First-principles data

derived from the filling of voids (a learned potential's choice of filling) gives triclinic V5O6 [P-1, No. 2] (element: Li) an interstitial lithium storage capacity of 75 mAh/g.